DFT results

PBEsol gives orthorhombic Cd2HgBeS4 (space group Pmm2, No. 25) a Debye temperature from elastic constants of 246.3 K.